Computed values

CsAmMo₂O₈ (space group #49)
functional: HSE
calculated minimum direct band gap: 3.35 eV

Na₃BaSr₂As₂P (space group #38)
functional: HSE
calculated minimum direct band gap: 1.76 eV
calculated Eg^SOC: 1.74 eV

C₁₀H₈N₄O₃S (space group #4)
functional: HSE
calculated minimum direct band gap: 4.39 eV
calculated Eg^SOC: 4.25 eV

KNaSi2O5 (space group P21/c)
functional: HSE
calculated minimum direct band gap: 6.42 eV
calculated Eg^SOC: 6.42 eV

Cs₃Ac₂NpS₆ (space group #12)
functional: HSE
calculated minimum direct band gap: 2.17 eV

K₃YAc₂S₆ (space group #12)
functional: HSE
calculated minimum direct band gap: 3.76 eV
calculated Eg^SOC: 3.54 eV
calculated minimum direct band gap with spin-orbit coupling: 3.73 eV

K₂PdI₂Br₂ (space group #25)
functional: HSE
calculated minimum direct band gap: 1.95 eV
calculated Eg^SOC: 1.64 eV
calculated minimum direct band gap with spin-orbit coupling: 1.87 eV

Na₁.₅Li₁.₅CrF₆ garnet
functional: HSE
calculated minimum direct band gap: 6.02 eV